DFT results

crystal; system; functional; remark; result
shorted capacitor of monoclinic (P21/c) Hf0.5Zr0.5O2 (001) between RuAl(110) electrodes; 8 cation planes thick, ordered alloy, clamped to the polar phase's lattice, twofold axis a along the polar phase's long axis, CsCl-type RuAl strained to fit the film, abrupt single-domain model; RPBE on r2SCAN+rVV10 geometries; not checked against measurements; out-of-plane electric field in the film (magnitude) 0.0 MV/cm
amorphous Ta₂O₅ sandwiched between TiN(001) electrodes with 5.2 additional O atoms/nm²; "N atom (bonded to 6 Ti at 2.08 to 2.30 Å; 2.9 Å from the defect's centre; 2.1 Å into the electrode from the electrode's outer plane) at an N vacancy (in the electrode's outer plane) in a stack"; PBEsol ΔSCF on r2SCAN geometries; "atoms' shifts narrowly missed their lab check; one small model of the interface"; "core-level N 1s binding energy (from the Fermi level, calibrated to one measured line) 397.33 eV; core-level N 1s binding-energy shift (relative to the mean line inside the electrode without the defect) -0.15 eV; initial-state part of the N 1s shift (relative to the mean line inside the electrode without the defect) -0.10 eV; final-state (screening) part of the N 1s shift (relative to the mean line inside the electrode without the defect) -0.05 eV"
Ru(0001) surface with a monolayer of hydrogen adsorbed at fcc hollow sites; Si atom (bonded to H and N, and to 3 Ru of the surface) of intact adsorbed SiH3(NEt2), areal coverage of 0.99 per square nanometer; r2SCAN ΔSCF on r2SCAN+rVV10 geometries; not checked against measurements; "core-level Si 2p3/2 binding-energy shift (relative to Si bonded to 3 H and N in gaseous SiH3(NEt2), after adding the adsorbate-free surface's work function) -1.16 eV; initial-state part of the Si 2p3/2 shift (relative to Si bonded to 3 H and N in gaseous SiH3(NEt2), after adding the adsorbate-free surface's work function) 1.81 eV; final-state (screening) part of the Si 2p3/2 shift (relative to Si bonded to 3 H and N in gaseous SiH3(NEt2), after adding the adsorbate-free surface's work function) -2.97 eV"
interstitially incorporated Ni in amorphous La₂Hf₂O₇; q = 0, average of the lowest-energy sites of the cells; PBEsol on r2SCAN geometries; "not checked against measurements; a learned potential made the glass"; "solution energy (against bulk Ni) 1.43 eV; solution energy (against a free Ni atom) -4.03 eV"
surface reaction CH₃CO* → CH₃C* + O* over η2-CuAl(001) (Al/Cu termination, b < c < a setting); -; harmonic transition-state theory on r2SCAN+rVV10//rev-vdW-DF2; the same calculation in rev-vdW-DF2 missed its lab check on barriers; "log10 of the forward rate constant in s⁻¹ (200 °C) 3.4; log10 of the forward rate constant in s⁻¹ (300 °C) 4.9; log10 of the forward rate constant in s⁻¹ (400 °C) 6.0; log10 of the backward rate constant in s⁻¹ (300 °C, per site at unit coverages) 1.6"
one Al adatom on Al(111) with substitutional Mo at x = 0.25 in the first atomic layer; -; transition-state theory on PBEsol; "not checked against measurements; the added element's arrangement is assumed; the prefactor is assumed, and may be tenfold off"; "rate per path of exchange with a surface atom (25 °C) 3.5e+10 s⁻¹; rate per path of exchange with a surface atom (100 °C) 8.7e+10 s⁻¹"
bare Ta(110) surface; ordered monolayer of the phosphonic acid C11H26NO3P (R-PO(OH)2 → RPO3H* + ½ H2, R = 11-aminoundecyl), packing density 3.72 molecules/nm², 2 per supercell; rev-vdW-DF2; "this kind of calculation missed its lab check; such tilts were far too large"; mean tilt of the tails from the surface normal 49 degrees
monoclinic gallium oxide; Ag_Ga, charge -1, spin 1/2, on the Ga site with 6 O at a mean 2.00 Å, about C1 symmetry, nucleus: Ga with 6 O at 1.95 to 2.10 Å, 3.14 Å from the atom with the most spin; DD-PBE0 on HSE06 geometries; -; "quadrupole coupling eQVzz/h of ⁶⁹Ga 14.5 MHz; net spin on the atom (in its Voronoi cell) -0.002 electrons"
reaction Mo(cyclo[CCHCHCHCH])(Cp)* → Mo(Cp)* + cyclo[CCHCHCHCH]* on Si-terminated hexagonal MoSi2(10-11); -; RPBE//rev-vdW-DF2; this method puts whole depositions too far uphill; reaction energy (each species adsorbed separately) -0.30 eV
Sr,Ta-codoped polar orthorhombic Hf₀.₅Zr₀.₅O₂ (Pca2₁) with 3.12% Sr and 6.25% Ta on the cation sites; zero external stress, one Zr₁₅Hf₁₄Ta₂SrO₆₄ SQS supercell, one domain, index 1 for the long axis and 3 for the polar axis, pointing along P relative to fluorite; LDA; not checked against measurements; "elastic constant C44 89 GPa; elastic constant C55 94 GPa; elastic constant C66 133 GPa"
anatase TiO₂/GeO₂ (100) superlattice; 3 and 1 cation planes in turn, stress-free, space group Pmma, the ideal anatase cell's axes; LDA; the same calculation in r2SCAN+rVV10 missed its lab check; "soft-mode frequency along a 264 cm-1; soft-mode frequency along b 262 cm-1; soft-mode frequency along c 365 cm-1; soft-mode share of the ionic permittivity along a 0.53; soft-mode share of the ionic permittivity along b 0.31; soft-mode share of the ionic permittivity along c 0.56"
amorphous In-Ga-Zn-O (In:Ga:Zn = 1:3:2); "O atom (neighbours Ga at 1.92 Å (which has 4 O), Ga at 1.97 Å (4 O), In at 2.18 Å (5 O); 2.51 Å from the defect) at an O vacancy (charge +2; the missing O was bonded to 1 In and 2 Ga; nearest metals Ga at 2.3 Å, In at 2.3 Å, Ga at 2.8 Å, Ga at 3.2 Å and Ga at 3.2 Å)"; LAK with a full core hole on r2SCAN geometries; "such values missed their lab check; a learned potential made the glass"; "shift of the onset of the O K-edge absorption (relative to the same atom without the defect) -0.51 eV; shift of the centroid of the O K-edge absorption (relative to the same atom without the defect) -0.13 eV"